formula & space group & system & method & remark & total magnetic moment per cell [Bohr magnetons] & maximum spin magnetic moment on a single atom [Bohr magnetons] \\
\hline
Ta3VN4 & P-6m2 & neutral V vacancy, 32-atom cell & MS-B86bl & doubtful: the moment doesn't fit the electron count, so bands are partly filled on this k-mesh & 1.956 & 0.700 \\
La2STe2 & Cmc21 & Bi substituting for Te (10-fold site), 1 in 12 & DFT (PBEsol) & - & 1 & 0.346 \\
beta-GaSe & P63/mmc & Fe substituting for Ga, 1 in 16 & DFT-LDA & doubtful: the moment doesn't fit the electron count, so bands are partly filled on this k-mesh & 3.542 & 3.096 \\
Li3VOF5 & P1, no. 1 & Vac_F^× (site 3 of 5), 30-atom cell & MS-B86bl & - & 3.999 & 1.582 \\
copper gallium aluminum oxide Cu2GaAlO4 & Pmma, no. 51 & Cu_Ga^×, 32-atom cell & BEEF-vdW & - & 1.999 & 0.775 \\
InGaZnO4 & R3m & Pb substituting for In, 1 in 4 & PBE0 & doubtful: the k-mesh, or the interpolation on it, may be too coarse & 0.500 & 0.153 \\
Ga3Al5P5As3 & Cm & neutral P vacancy (site 4 of 5), 32-atom cell & PBEsol+D3(BJ) & doubtful: the moment doesn't fit the electron count, so bands are partly filled on this k-mesh & 0.775 & 0.059 \\
hexagonal GaS & - & Cd_Ga, 1 in 16 & r²SCAN+D3(BJ)-ATM & doubtful: the moment doesn't fit the electron count, so bands are partly filled on this k-mesh & 0.767 & 0.077 \\
MgAl2Se4 & I-42m & Sb substituting for Se, 1 in 20 & DFT (PBEsol) & - & 1 & 0.296 \\
ICl & Cm, no. 8 & S_Cl (2-fold site), 1 in 16 & r²SCAN+D3(BJ) & - & 1 & 0.424 \\
CoO8Cl2 & - & Se_Cl in a sheet, 1 in 6 & DFT (PBEsol) & - & 10 & 2.609 \\
Mg2Cd2S3Te & P3m1, no. 156 & Sb_Te, 1 in 4 & r²SCAN+rVV10 & doubtful: the moment doesn't fit the electron count, so bands are partly filled on this k-mesh & 0.556 & 0.166 \\